tetragonal Ir2Y5Ge in I4/mcm by r2SCAN meta-GGA -> V_zz(Ge) -1.07 ×10²¹ V/m², EFG asymmetry (Ge) 0.00, Ge quadrupolar coupling magnitude 5.09 MHz, highest nuclear quadrupole resonance frequency of germanium 0.848 MHz
Ti2Cr3Mn in R-3m by r2SCAN meta-GGA -> V_zz(Ti) -0.54 ×10²¹ V/m², EFG asymmetry (Ti) 0.00, Ti quadrupolar coupling magnitude 3.24 MHz, highest nuclear quadrupole resonance frequency of titanium 0.694 MHz, V_zz(Cr) -1.06 ×10²¹ V/m², EFG asymmetry (Cr) 0.36
ScRh3B2 in P6/mmm by r2SCAN meta-GGA -> V_zz(B) 0.03 ×10²¹ V/m²
tetragonal Ga8Ni4Y in I4/mmm by r2SCAN meta-GGA -> V_zz(Y) 3.65 ×10²¹ V/m², EFG asymmetry (Y) 0.00, V_zz(Ni) -2.80 ×10²¹ V/m², EFG asymmetry (Ni) 0.09, Ni quadrupolar coupling magnitude 11.0 MHz, highest nuclear quadrupole resonance frequency of nickel 5.50 MHz
Sr2FeTiO6 in P4/mmm by r2SCAN+U -> V_zz(Ti) 2.44 ×10²¹ V/m², EFG asymmetry (Ti) 0.00, Ti quadrupolar coupling magnitude 14.5 MHz, highest nuclear quadrupole resonance frequency of titanium 3.12 MHz
monoclinic Y6Ge2SbSe3 in C2/m by r2SCAN+rVV10 -> V_zz(Ge) 0.88 ×10²¹ V/m², EFG asymmetry (Ge) 0.19, Ge quadrupolar coupling magnitude 4.18 MHz, highest nuclear quadrupole resonance frequency of germanium 0.695 MHz, V_zz(Sb) 2.09 ×10²¹ V/m², EFG asymmetry (Sb) 0.31
trigonal Ni2FrTe3 in P-3m1 by r2SCAN+rVV10 -> V_zz(Fr) -6.00 ×10²¹ V/m², EFG asymmetry (Fr) 0.00, V_zz(Te) -11.7 ×10²¹ V/m², EFG asymmetry (Te) 0.58
tetragonal Y5PTe4 in I4/mmm by r2SCAN+rVV10 -> V_zz(P) -3.92 ×10²¹ V/m², EFG asymmetry (P) 0.00
Mn2Yb2O7 pyrochlore by r2SCAN+U -> V_zz(Mn) 2.86 ×10²¹ V/m², EFG asymmetry (Mn) 0.00, Mn quadrupolar coupling magnitude 22.8 MHz, highest nuclear quadrupole resonance frequency of manganese 6.84 MHz
C6H7BrClN in P-1 by r2SCAN+rVV10 -> V_zz(N) 2.19 ×10²¹ V/m², EFG asymmetry (N) 0.21, N quadrupolar coupling magnitude 1.08 MHz, highest nuclear quadrupole resonance frequency of nitrogen 0.870 MHz, V_zz(Br) -5.81 ×10²¹ V/m², EFG asymmetry (Br) 0.89
monoclinic Sn2Mg3La in C2/m by r2SCAN meta-GGA -> V_zz(La) 4.23 ×10²¹ V/m², EFG asymmetry (La) 0.04, La quadrupolar coupling magnitude 21.1 MHz, highest nuclear quadrupole resonance frequency of lanthanum 4.52 MHz
monoclinic Be2AgRbF6 in C2/c by r2SCAN meta-GGA -> V_zz(Rb) 0.42 ×10²¹ V/m², EFG asymmetry (Rb) 0.19, Rb quadrupolar coupling magnitude 1.34 MHz, highest nuclear quadrupole resonance frequency of rubidium 0.675 MHz, V_zz(Ag) 6.82 ×10²¹ V/m², EFG asymmetry (Ag) 0.15
tetragonal PtNiFeV in I-4m2 by r2SCAN meta-GGA -> V_zz(Ni) -2.07 ×10²¹ V/m², EFG asymmetry (Ni) 0.00, Ni quadrupolar coupling magnitude 8.11 MHz, highest nuclear quadrupole resonance frequency of nickel 4.06 MHz
monoclinic AsP3 in Pm by r2SCAN+rVV10 -> V_zz(As) -13.5 ×10²¹ V/m², EFG asymmetry (As) 0.26, As quadrupolar coupling magnitude 102 MHz, highest nuclear quadrupole resonance frequency of arsenic 51.5 MHz
orthorhombic MoV12Si3 in Pmmm by r2SCAN meta-GGA -> V_zz(Mo) 5.48 ×10²¹ V/m², EFG asymmetry (Mo) 0.49, Mo quadrupolar coupling magnitude 2.91 MHz, highest nuclear quadrupole resonance frequency of molybdenum 0.838 MHz
orthorhombic CrLi2O2 in Immm by r2SCAN+U -> V_zz(Li) -0.159 ×10²¹ V/m², EFG asymmetry (Li) 0.40, Li quadrupolar coupling magnitude 0.153 MHz, highest nuclear quadrupole resonance frequency of lithium 0.079 MHz, V_zz(Cr) 8.55 ×10²¹ V/m², EFG asymmetry (Cr) 0.04
FeGe(BO3)2 in P-1 by r2SCAN+U -> V_zz(B) 2.83 ×10²¹ V/m², EFG asymmetry (B) 0.01, B quadrupolar coupling magnitude 2.78 MHz, highest nuclear quadrupole resonance frequency of boron 1.39 MHz
orthorhombic Mg3Rb2GeP4 in C222 by r2SCAN+rVV10 -> V_zz(Rb) -2.07 ×10²¹ V/m², EFG asymmetry (Rb) 0.93, Rb quadrupolar coupling magnitude 6.69 MHz, highest nuclear quadrupole resonance frequency of rubidium 3.80 MHz, V_zz(Ge) 1.20 ×10²¹ V/m², EFG asymmetry (Ge) 0.01
BaSrZn2Ge2 in P-3m1 by r2SCAN meta-GGA -> V_zz(Ba) -5.93 ×10²¹ V/m², EFG asymmetry (Ba) 0.00, Ba quadrupolar coupling magnitude 33.9 MHz, highest nuclear quadrupole resonance frequency of barium 16.9 MHz, V_zz(Sr) -0.81 ×10²¹ V/m², EFG asymmetry (Sr) 0.00
monoclinic Pd2Ni in C2/m by r2SCAN meta-GGA -> V_zz(Ni) 1.19 ×10²¹ V/m², EFG asymmetry (Ni) 0.55, Ni quadrupolar coupling magnitude 4.65 MHz, highest nuclear quadrupole resonance frequency of nickel 2.44 MHz
monoclinic Ca3As2O8 in C2/m by r2SCAN meta-GGA -> V_zz(As) 4.72 ×10²¹ V/m², EFG asymmetry (As) 0.12, As quadrupolar coupling magnitude 35.5 MHz, highest nuclear quadrupole resonance frequency of arsenic 17.8 MHz
tetragonal LuAsO4 in I41/amd by r2SCAN meta-GGA -> V_zz(Lu) 2.63 ×10²¹ V/m², EFG asymmetry (Lu) 0.00, Lu quadrupolar coupling magnitude 222 MHz, highest nuclear quadrupole resonance frequency of lutetium 47.5 MHz, V_zz(As) -3.57 ×10²¹ V/m², EFG asymmetry (As) 0.00
orthorhombic AlMnGe in Amm2 by r2SCAN meta-GGA -> V_zz(Mn) -5.80 ×10²¹ V/m², EFG asymmetry (Mn) 0.06, Mn quadrupolar coupling magnitude 46.2 MHz, highest nuclear quadrupole resonance frequency of manganese 13.9 MHz
monoclinic MgAg3Y2Se6 in C2/m by r2SCAN meta-GGA -> V_zz(Y) 2.25 ×10²¹ V/m², EFG asymmetry (Y) 0.27, V_zz(Mg) -1.26 ×10²¹ V/m², EFG asymmetry (Mg) 0.19, Mg quadrupolar coupling magnitude 6.04 MHz, highest nuclear quadrupole resonance frequency of magnesium 1.80 MHz